[r²SCAN molecular dynamics] rearranged form of α-cristobalite SiO2(101) with NH2, recoil ejection of Si(NH2) from the surface, kick along the outward normal to the group Si(NH2) as a whole, which has 3 Si-O bonds to the surface and whose Si lies 2.35 Å below the highest atom, 1.63 nm² cell at 0 K, one trajectory after a recoil of 25.7 eV: rise of the Si(NH2) (at 5.1 fs) = 0.530 Å, rise of the Si(NH2) (at 10.35 fs) = 1.02 Å, rise of the Si(NH2) (at 16.9 fs) = 1.53 Å, rise of the Si(NH2) (at 24.75 fs) = 2.04 Å, rise of the Si(NH2) (at 33.48 fs) = 2.53 Å, rise of the Si(NH2) (at 43.61 fs) = 3.04 Å